* Ta_Ir at the Σ5 (310)[001] STGB of CsCl-type IrAl, solute at the most compressed Ir site of the GB, 1 atom per 0.85 nm²: r²SCAN (remark: not checked against measurements) segregation energy relative to a substitutional site in bulk IrAl (negative = favorable segregation) -0.08 eV
* Si substituting for Al at the coincidence interface of IrAl(110) with O-terminated α-quartz SiO2(0001), substituting for Al 0.6 Å from the interface plane, towards the SiO2, one solute atom per 1.27 nm², matched at 10:6 surface cells, rotated by 0°, SiO2 strained by 1.4% and -0.6%: r²SCAN (remark: not checked against measurements; an idealized interface, with no sites tried inside the SiO2; the partner has distorted; the host has moments that may be an artifact) segregation energy relative to a substitutional site in bulk IrAl (negative = favorable segregation) -1.20 eV